Calculated properties

formula  symmetry  method  result
Cs₂BaEuCl₆  Fm3̄m  r²SCAN  largest atomic moment 6.85 μB; magnetisation 0.21 T; lead of parallel spins over the best other order 0.0 meV per magnetic atom
Mn2TlAsTe  Cmcm  r²SCAN  spin polarisation of a current along its best direction 0.0 %; largest altermagnetic splitting 0.00 eV; mean altermagnetic splitting 0.000 eV; lead of the best altermagnetic order over the best other -98.0 meV per magnetic atom